Computed values

Compound & Case & Method & Remark & Result \\
\hline
gaseous GeMe3(O2CH) & name: (formato)trimethylgermane & binary-encounter-Bethe (BEB) theory on Hartree-Fock orbitals with an ωB97M-V threshold & not checked against measurements & σ$_{ion}$ (total, electron impact, 100 eV) 15.7 Å²; σ$_{ion}$ (total, electron impact, 200 eV) 12.7 Å²; σ$_{ion}$ (total, electron impact, 500 eV) 7.58 Å²; σ$_{ion}$ (total, electron impact, 1000 eV) 4.62 Å² \\
the aqueous conversion of [Zn(C7H6N2)(OH)(H2O)2]⁺ (tetrahedral, singlet, ligand bound by 1 ring N, protonated at ring N) to [Zn(C7H6N2)(OH)(H2O)3]⁺ (trigonal bipyramidal, singlet, ligand bound by 1 ring N, protonated at ring N) & balanced by liquid water; ligand, in any protonation state: benzimidazole & PBE0-D3(BJ)/SMD//B3LYP-D4 with no outer waters & not checked against measurements & ΔG° at 25 °C 7.9 kJ mol⁻¹ \\